Computed values

[r2SCAN+rVV10] Ta(110) on top of Sr-terminated SrZrO3(101): interface distance d_int = 2.42 Å